Calculated properties

With r²SCAN, we obtain for Li₂Ba₃Au₄ (I4/mmm, #139) a magnetic moment per atom of 0.00 μB per atom.
Calculations on Li3H2 (P-3m1) with r2SCAN+rVV10 yield a volume of 10.2 A^3/atom.